Computed values

- rhombohedral LaAlO3 [R-3c], Sc on Al's site, in its lowest form at each charge: HSE (remark: rough, as the host's stress is far from linear; not checked against measurements) relaxation volume in charge state 0 12.6 Å³, biaxial strain coefficient of the formation energy, (001) plane, tensile strain positive, charge state q = 0 -265 meV/%, dE_f/dε (uniaxial stress ∥ [100], tensile ε > 0, q = 0) -58 meV/%